Simulation summary

- reaction of Ti(CH$_3$)Cl$_3$ with Si$_2$H$_6$ to form Ti(SiH$_3$)Cl$_3$ and SiH$_3$CH$_3$ in the gas phase: ωB97X-D3(BJ) distance between the newly bonded Ti and Si atoms in the first product 2.51 Å, Ti–Si Mayer bond order in the first product (new bond) 0.97, Hirshfeld charge q(Ti) in the first product 0.35 e, distance between the newly bonded Si and C atoms in the second product 1.87 Å, BO_Mayer(Si–C) of the new bond in product 2 1.10, Hirshfeld charge of the silicon atom in the second product 0.31 e
- gaseous Ti(SiH3)(OMe)3⁺, doublet, rearranged, cation of: trimethoxo(silyl)titanium: ωB97X-D3(BJ) Ti–Si interatomic distance 3.335 Å, distance between the closest pair of titanium and oxygen atoms 1.755 Å